Simulation summary

compound	space group	case	functional	electron effective mass m* [m_0]
WMo2S3Se3	Cm	sheet, 2 layers	PBE	0.47